Formula & Case & Theory & Remark & Activation energy from the adsorbed state [eV] & E(TS) − E(separated reactants) [eV] & Backward activation energy E_a,b (adsorbed products as reference) [eV] & Overall energy barrier (largest increase from any state to a subsequent one, including desorption) [eV] \\
\hline
amorphous SiO2 slab terminated with OH at an areal density of 4.1 nm⁻² & etch step (*O)3SiF + HF(g) + MeOH(g) → (*O)2SiF2 + *OH + CH3OH(g) (HF breaking the Si-O back bond, with MeOH as the proton's relay), at the silicon atom that originally has one 1.58 Å Si-F bond and 1.60, 1.61 and 1.63 Å Si-O bonds, losing the 1.63 Å bond, 1.45 nm² per cell & HSE06-D3(BJ)//r2SCAN+rVV10 with a CCSD(T) cluster correction & r2SCAN+rVV10 missed its lab check on barriers; one patch of a glass that a learned potential made; one site of one small amorphous model; the reference surface relaxed to a lower form; the surface is metastable, as it has a lower form & 0.75 & -0.43 & 1.55 & 0.75 \\